Simulation summary

Q: What does HSE give for KAuS₂ (#63) (at the lattice parameters of RbAuS₂)?
A: The theoretical minimum direct band gap is 2.369 eV and the harmonic average of the effective mass of holes over crystal directions is 1.197 m0.

Q: What does DFT-LDA give for FePd₃Ni₂ (#65)?
A: The magnetization M is 0.90 μB per atom.

Q: What does r²SCAN give for TaRu₈ (#139) (uniaxial strain ∥ [001]: +1%, transverse dimensions constant)?
A: The electronic DOS in a window of about ±0.2 eV centered on the Fermi energy is 1.099 states/eV per atom, the strain energy is 1.869 meV/atom and the applied uniaxial stress (σ > 0 for tension) is 4.499 GPa.

Task: estimate the GGA-PBEsol result for RbKCdO2 (I4mm) (+3% biaxial strain in the (001) plane).
Answer: strong optical absorption onset E_onset at 10 μm⁻¹ 2.965 eV, optical reflectance for 589 nm light 13.12 %, refractive index at 589 nm 2.136, extinction coefficient at 589 nm 0.008, refractive index at 193 nm 1.475 and extinction coefficient at 193 nm 0.697

Q: What does BEEF-vdW give for CuGeF₄ (#15) (3 GPa)?
A: The magnetization M is 0.17 μB per atom.

Q: What does HSEsol give for W₆Os₇ (#166)?
A: The theoretical bandgap is 0.00 eV.

Q: What does r²SCAN give for monoclinic benzene (C₆H₆) (#14) (remark: doubtful)?
A: The harmonic average of the effective mass of holes over crystal directions is 2.771 m0.

Task: estimate the WC result for Hf2NbB6 (P6/mmm).
Answer: mean atomic volume 9.5 Å3/atom

Q: What does CAM-B3LYP give for bismuthinite (Bi₂S₃) (biaxially strained by +1.5% in the (100) plane)?
A: The theoretical bandgap is 4.54 eV.
As measured, unstrained Bi2S3 (orthorhombic, Pnma) has a band gap of 1.25 eV.

Task: estimate the SCAN0 result for Ba₆SnO₈ (#225) (biaxially strained by +1.5% in the (001) plane).
Answer: theoretical bandgap 3.60 eV

Task: estimate the SCAN result for La₂FeNiO₆ (#148) (remark: doubtful: it includes the strain energy of another functional's geometry).
Answer: heat of formation -2.74 eV per atom

Task: estimate the GFN1-xTB (tight binding) result for NbMoS₄ (#160) (3 GPa) (remark: doubtful: the average over energy may be far from the value at the Fermi level itself, and can even change the other way).
Answer: electronic DOS in a window of about ±0.2 eV centered on the Fermi energy 0.722 states/eV per atom

Task: estimate the vdW-DF3-opt2 result for YPtAlGe (#63).
Answer: theoretical bandgap 0.00 eV

Q: What does GGA-PBEsol give for Ag4Co (Ibam) (-0.75% uniaxial strain along [100])?
A: The electronic DOS in a window of about ±0.2 eV centered on the Fermi energy is 0.722 states/eV per atom, the spin polarization near the Fermi level is -58.53 %, the largest on-site spin moment is 1.655 μ_B, the strain energy is 0.127 meV/atom and the applied uniaxial stress (σ > 0 for tension) is -0.372 GPa.

Task: estimate the OFR2 result for HfTi₂Pt₄Sb₄ (#40) (remark: doubtful).
Answer: harmonic average of the effective mass of holes over crystal directions 0.505 m0

Task: estimate the r²SCAN result for ordered AlP₀.₂As₀.₈ (#166) (uniaxial strain ε = +2.4% along [0001]).
Answer: theoretical bandgap 0.00 eV